Computed values

Within PBEsol, tetragonal La-Zn-Ga compound LaZn$_3$Ga in I4mm, no. 107 is found to have a ΔH$_f$ of -0.44 eV/atom.

Within r2SCAN, trigonal Al5 Ga1 N5 P1 in P3m1, no. 156 is found to have a ΔH$_f$ of -1.22 eV/atom.

Within r2SCAN, orthorhombic niobium vanadium carbide NbV$_3$C$_4$ in Pmmm, no. 47 is found to have a ΔH$_f$ of -0.57 eV/atom.

Within TM, cubic perovskite BaNbO3 in Pm-3m (remark: doubtful: it includes the strain energy of another functional's geometry) is found to have a ΔH$_f$ of -3.01 eV/atom.

Within r2SCAN, monoclinic Ag4 Ge2 S1 Te5 in Cm, no. 8 is found to have a ΔH$_f$ of -0.10 eV/atom.

tetragonal iridium nickel silicide Ir$_3$NiSi$_2$ in P$\bar{4}$m2, no. 115 was studied in PBEsol, where its ΔH$_f$ equals -0.49 eV/atom.

SrCaMgP2 in Cmc21 was studied in HSE06, where its ΔH$_f$ equals -1.19 eV/atom.

Ba3Pd3Zn3Ga2Si in Cm was studied in HSE06, where its ΔH$_f$ equals -0.57 eV/atom.

Rb2BiIO6 in Fm-3m was studied in PBEsol (remark: doubtful: two programs disagree under PBEsol), where its ΔH$_f$ equals -1.18 eV/atom.

Within LDA, tetragonal As5 In6 Sb1 in P$\bar{4}$m2, no. 115 is found to have a ΔH$_f$ of -0.18 eV/atom.

triclinic Mg1 S4 Te1 Zn4 in P1, no. 1 was studied in LDA, where its ΔH$_f$ equals -0.90 eV/atom.

Sc2NiAl in P4/mmm was studied in LAK (remark: doubtful: it includes the strain energy of another functional's geometry), where its ΔH$_f$ equals -0.44 eV/atom.

Within r2SCAN, rhombohedral magnesium aluminum gallium sulfide Mg$_3$AlGaS$_6$ in R3m, no. 160 is found to have a ΔH$_f$ of -1.26 eV/atom.

BaSnV2O8 in P-3m1 was studied in r2SCAN, where its ΔH$_f$ equals -2.59 eV/atom.

CaLaSi2 in Amm2 was studied in HSE06, where its ΔH$_f$ equals -0.68 eV/atom.

tetragonal Sr-Cu-Au compound Sr$_4$CuAu in P4/mmm, no. 123 was studied in LDA, where its ΔH$_f$ equals -0.20 eV/atom.

Within PET-OMat-S+D3(BJ) (machine-learned potential), orthorhombic Br1 Ca2 I5 K2 in Amm2, no. 38 is found to have a ΔH$_f$ of -1.94 eV/atom.

tetragonal Nb-Ru-Cu compound NbRu$_2$Cu in P4/mmm, no. 123 was studied in MACE-MPA-0 (machine-learned potential) (remark: doubtful: it relaxed to a cell whose proportions differ from the given one's by over 8%), where its ΔH$_f$ equals -0.09 eV/atom.

Within LDA, orthorhombic ordered Cd$_{0.25}$Zn$_{0.75}$S in Amm2, no. 38 (remark: doubtful: it includes the strain energy of another functional's geometry) is found to have a ΔH$_f$ of -0.81 eV/atom.

orthorhombic Ir2 Mn3 Rh1 Sn3 Ti3 in Imm2, no. 44 was studied in r2SCAN, where its ΔH$_f$ equals -0.40 eV/atom.

monoclinic As1 B3 Bi3 Ga1 in Cm, no. 8 was studied in HSE06, where its ΔH$_f$ equals 0.51 eV/atom.

Within LDA, CuCNS in P63mc is found to have a ΔH$_f$ of 0.09 eV/atom.

trigonal hafnium ruthenium vanadium nitride HfRu$_4$VN$_6$ in P3m1, no. 156 was studied in r2SCAN, where its ΔH$_f$ equals -0.14 eV/atom.

monoclinic Cd1 Hg1 S3 Te2 Zn3 in Cm, no. 8 was studied in r²SCAN+SOC (remark: doubtful: it includes the strain energy of another functional's geometry), where its ΔH$_f$ equals -0.64 eV/atom.